With DD-PBE0 on HSE06 geometries, we obtain for a Ca substitutional on Al paired with a Ge substitutional on Al in alpha-aluminium oxide (charge -1, spin 1/2, about C3 symmetry, nucleus: Ge with 6 O at 2.02 to 2.05 Å, part of the defect and with the most spin) (remark: this charge is never the stable one; the isotropic part lacks core polarization) an isotropic ⁷³Ge hyperfine constant of -1643 MHz and an anisotropic ⁷³Ge hyperfine coupling constant b (A∥ = a + 2b) of -2.31 MHz. With DD-PBE0 on HSE06 geometries, we obtain for a substitutional Bi impurity paired with a substitutional C impurity in diamond-cubic germanium (Fd-3m) (at the measured lattice, charge 0, spin 1/2, about C3v symmetry, nucleus: Ge with 4 Ge at 2.43 to 2.45 Å, 6.61 Å from the atom with the most spin, mean of 3 alike) (remark: the isotropic part lacks core polarization) an isotropic ⁷³Ge hyperfine constant of -6.35 MHz and an anisotropic ⁷³Ge hyperfine coupling constant b (A∥ = a + 2b) of -0.53 MHz. Calculations on a Ta substitutional on Si in zinc-blende Si0.5Ge0.5 (an ordered alloy, charge -1, spin 1, about Td symmetry, nucleus: Ge with 3 Si at 2.39 Å and 1 Ta at 2.52 Å, 2.52 Å from the atom with the most spin, mean of 4 alike) with r2SCAN on HSE06 geometries (remark: the isotropic part lacks core polarization) yield an isotropic ⁷³Ge hyperfine constant of 11.7 MHz and an anisotropic ⁷³Ge hyperfine coupling constant b (A∥ = a + 2b) of 0.34 MHz. With DD-PBE0 on HSE06 geometries, we obtain for an Ag substitutional on Ge in tetragonal germanium oxide (charge -1, spin 1, about D2h symmetry, nucleus: Ge with 6 O at 1.82 to 1.92 Å, 3.46 Å from the atom with the most spin, mean of 4 alike) (remark: the isotropic part lacks core polarization) an isotropic ⁷³Ge hyperfine constant of -0.83 MHz and an anisotropic ⁷³Ge hyperfine coupling constant b (A∥ = a + 2b) of -0.19 MHz. With PBEsol on HSE06 geometries, we obtain for Ge on Si's site next to Ge on Si's site in β-Si3N4 (P63/m) (charge -1, spin 1/2, about C1 symmetry, nucleus: Ge with 4 N at 1.87 to 1.93 Å, part of the defect and with the most spin) (remark: this charge is never the stable one; the isotropic part lacks core polarization) an isotropic ⁷³Ge hyperfine constant of -553 MHz and an anisotropic ⁷³Ge hyperfine coupling constant b (A∥ = a + 2b) of -8.44 MHz.